Computed values

r2SCAN run on rhombohedral CdCN2 (cadmium cyanamide) (space group R-3m, No. 166), uniaxial ε_[11-20] = +1.5%, ε⊥ = 0 finished: mean nearest-neighbor separation = 1.515 angstrom, shortest C–neighbor distance in the first coordination shell = 1.229 angstrom, distance from carbon to the furthest atom in its first coordination sphere = 1.229 angstrom
rVV10 run on rock salt germanium selenide (space group Fm-3m, No. 225) (remark: doubtful) finished: mean nearest-neighbor separation = 2.870 angstrom, a = 5.740 angstrom, average distance from the Se site to its 6 nearest neighbors = 2.870 angstrom [measured: a = 5.73 Å (high-temperature cubic B1)]
r2SCAN run on monoclinic ordered Sr0.5Ba0.5O2 (space group C2, No. 5), in the SrCaO4 lattice finished: mean nearest-neighbor separation = 1.754 angstrom, average distance from the Ba site to its 8 nearest neighbors = 2.633 angstrom
r2SCAN run on NiRh2Ga3 (space group P4/mmm), on the lattice of IrRh2Ga3 finished: mean nearest-neighbor separation = 2.591 angstrom, average distance from the Ni site to its 8 nearest neighbors = 2.550 angstrom
PBEsol run on Ti2Si2TeSe (space group P4mm), on the lattice of Zr2Si2TeSe finished: mean nearest-neighbor separation = 2.680 angstrom, average distance from the Ti site to its 8 nearest neighbors = 2.741 angstrom
r2SCAN run on orthorhombic VB (vanadium monoboride) (space group Cmcm, No. 63), in the TiB lattice finished: mean nearest-neighbor separation = 2.094 angstrom, average distance from the V site to its 7 nearest neighbors = 2.385 angstrom
r2SCAN run on MgHf3O4 (space group Pm-3m), on the lattice of MgHf3N4 finished: mean nearest-neighbor separation = 2.243 angstrom, average distance from the O site to its 6 nearest neighbors = 2.243 angstrom
r2SCAN run on rhombohedral GaAl7N4As4 (space group R3m, No. 160), in the GaAl7N4P4 lattice finished: mean nearest-neighbor separation = 2.049 angstrom, average distance from the As site to its 4 nearest neighbors = 2.299 angstrom
r2SCAN run on L12 Pt3Ni, under +4.5% shear between [110] and [001] finished: mean nearest-neighbor separation = 2.681 angstrom, shortest Pt–neighbor distance in the first coordination shell = 2.681 angstrom, distance from platinum to the furthest atom in its first coordination sphere = 2.768 angstrom
r2SCAN run on cubic HfAuAgZn (space group F-43m, No. 216), in the HfAuCuZn lattice finished: mean nearest-neighbor separation = 2.750 angstrom, average distance from the Ag site to its 8 nearest neighbors = 2.750 angstrom
r2SCAN run on trigonal RbLiGeF6 (space group P312, No. 149), under +1.2% shear between [0001] and [1-100] finished: mean nearest-neighbor separation = 1.937 angstrom, shortest Li–neighbor distance in the first coordination shell = 2.029 angstrom, distance from lithium to the furthest atom in its first coordination sphere = 2.031 angstrom
r2SCAN run on VB2 (space group R-3m), on the lattice of CrB2 finished: mean nearest-neighbor separation = 1.838 angstrom, average distance from the V site to its 10 nearest neighbors = 2.191 angstrom
r2SCAN run on Sc2InN3 (space group P-3m1), -3.6% biaxial strain in the (0001) plane, other dimensions held finished: mean nearest-neighbor separation = 2.211 angstrom, shortest Sc–neighbor distance in the first coordination shell = 2.196 angstrom, distance from scandium to the furthest atom in its first coordination sphere = 2.221 angstrom
r2SCAN run on tetragonal Ag2GaBSe4 (space group I-4, No. 82), in the Ag2InBSe4 lattice finished: mean nearest-neighbor separation = 2.310 angstrom, average distance from the Ga site to its 4 nearest neighbors = 2.486 angstrom
PBEsol run on tetragonal LiBeAs (space group P4/nmm, No. 129), +3% biaxial strain in (100), no Poisson relaxation finished: mean nearest-neighbor separation = 2.462 angstrom, shortest As–neighbor distance in the first coordination shell = 2.320 angstrom, distance from arsenic to the furthest atom in its first coordination sphere = 2.367 angstrom
r2SCAN run on tetragonal AgCuZnSnTe4 (space group I-4, No. 82), in the AgCuZnGeTe4 lattice finished: mean nearest-neighbor separation = 2.591 angstrom, average distance from the Sn site to its 4 nearest neighbors = 2.775 angstrom
HSE06 run on rhombohedral YCd2SbO6 (space group R3, No. 146), under +1.5% shear between [0001] and [11-20] finished: mean nearest-neighbor separation = 2.055 angstrom, shortest Y–neighbor distance in the first coordination shell = 2.199 angstrom, distance from yttrium to the furthest atom in its first coordination sphere = 2.323 angstrom
r2SCAN run on ScTi2B6 (space group P6/mmm), on the lattice of ScV2B6 finished: mean nearest-neighbor separation = 1.928 angstrom, average distance from the Ti site to its 12 nearest neighbors = 2.356 angstrom
r2SCAN run on NbRh2 (space group Cmcm), on the lattice of WRh2 finished: mean nearest-neighbor separation = 2.676 angstrom, average distance from the Nb site to its 12 nearest neighbors = 2.722 angstrom
r2SCAN run on rhombohedral In3B2As4Sb (space group R3m, No. 160), in the Ga3B2As4Sb lattice finished: mean nearest-neighbor separation = 2.251 angstrom, average distance from the In site to its 4 nearest neighbors = 2.498 angstrom
r2SCAN run on monoclinic ordered Sr0.5Ca0.5O2 (space group C2, No. 5), +3% biaxial strain in (001), no Poisson relaxation finished: mean nearest-neighbor separation = 1.838 angstrom, shortest Sr–neighbor distance in the first coordination shell = 2.564 angstrom, distance from strontium to the furthest atom in its first coordination sphere = 2.592 angstrom
HSE06 run on rhombohedral NaBiTi2O6 (bismuth sodium titanate) (space group R3, No. 146), in the NaBiHf2O6 lattice finished: mean nearest-neighbor separation = 1.946 angstrom, average distance from the Ti site to its 6 nearest neighbors = 2.066 angstrom
HSE06 run on Y4GaN5 (space group Immm), on the lattice of Sc4GaN5 finished: mean nearest-neighbor separation = 2.177 angstrom, average distance from the Y site to its 6 nearest neighbors = 2.243 angstrom
r2SCAN+D3(BJ) run on 3R-MoSSe (space group R3m), +1.5% biaxial strain in the (0001) plane, other dimensions held finished: mean nearest-neighbor separation = 2.458 angstrom, shortest Se–neighbor distance in the first coordination shell = 2.531 angstrom, distance from selenium to the furthest atom in its first coordination sphere = 2.531 angstrom
r2SCAN run on Y2SiMoO8 (space group I-4), +2.4% biaxial strain in the (001) plane, other dimensions held finished: mean nearest-neighbor separation = 1.835 angstrom, shortest Mo–neighbor distance in the first coordination shell = 1.786 angstrom, distance from molybdenum to the furthest atom in its first coordination sphere = 1.786 angstrom
r2SCAN run on orthorhombic Ga3PAs2 (space group Cmc2_1, No. 36), in the Al3PAs2 lattice finished: mean nearest-neighbor separation = 2.399 angstrom, average distance from the Ga site to its 4 nearest neighbors = 2.430 angstrom
r2SCAN run on monoclinic Au2CaGeSe2Te2 (space group C2, No. 5), in the Au2CaSiSe2Te2 lattice finished: mean nearest-neighbor separation = 2.572 angstrom, average distance from the Ge site to its 4 nearest neighbors = 2.491 angstrom
r2SCAN run on monoclinic TaV2CN2 (space group Cm, No. 8), in the TaNb2CN2 lattice finished: mean nearest-neighbor separation = 2.176 angstrom, average distance from the V site to its 6 nearest neighbors = 2.229 angstrom
r2SCAN run on BeZnSn2N4 (space group I-4), on the lattice of BeZnGe2N4 finished: mean nearest-neighbor separation = 1.779 angstrom, average distance from the Sn site to its 4 nearest neighbors = 1.988 angstrom
r2SCAN run on rhombohedral NaBi2TaO6 (space group R3, No. 146), +3% biaxial strain in (10-10), no Poisson relaxation finished: mean nearest-neighbor separation = 2.090 angstrom, shortest O–neighbor distance in the first coordination shell = 1.910 angstrom, distance from oxygen to the furthest atom in its first coordination sphere = 2.455 angstrom
PBEsol run on tetragonal Pd5Pt (space group P4/mmm, No. 123), in the Pd5Ni lattice finished: mean nearest-neighbor separation = 2.688 angstrom, average distance from the Pt site to its 12 nearest neighbors = 2.709 angstrom
HSE06 run on rhombohedral ordered Hg0.2Zn0.8Te (space group R3m, No. 160), uniaxial ε_[1-100] = +3%, ε⊥ = 0 finished: mean nearest-neighbor separation = 2.692 angstrom, shortest Te–neighbor distance in the first coordination shell = 2.670 angstrom, distance from tellurium to the furthest atom in its first coordination sphere = 2.829 angstrom